First-principles data

Calculations on a bilayer of GaSe-type Ga2SeTe (Te-Ga-Ga-Se from the bottom) on SnSe2 in AbC CaaC stacking (atomic planes listed from the bottom, A/B/C for anions, layers strained to share one in-plane unit cell) with DFT-LDA (remark: not checked against measurements; rough, as the gap is nearly or fully closed) yield an energy relative to AbC AbbA stacking of 95.36 meV per unit cell, an interlayer spacing between the facing atomic planes of 3.901 Å and an electrostatic potential step (vacuum above minus below) of 222.7 mV.

Calculations on a bilayer of GaSe-type Ga2SeTe (Se-Ga-Ga-Te from the bottom) on ZrSe2 midway between AbC AbbA and AbC BccB stacking (atomic planes listed from the bottom, A/B/C for anions, layers strained to share one in-plane unit cell) with r2SCAN+rVV10 (remark: not checked against measurements) yield an energy relative to AbC AbbA stacking of 23.95 meV per unit cell, an interlayer spacing between the facing atomic planes of 3.307 Å and an electrostatic potential step (vacuum above minus below) of 388.7 mV.

Calculations on a bilayer of GaSe-type Ga2SSe (S-Ga-Ga-Se from the bottom) on PtSe2 in AbC CaaC stacking (atomic planes listed from the bottom, A/B/C for anions, layers strained to share one in-plane unit cell) with HSE06-D3(BJ) on r2SCAN+rVV10 geometries (remark: not checked against measurements; sensitive to the layer spacing, which this method didn't relax) yield an energy relative to AbC AbbA stacking of 130.14 meV per unit cell.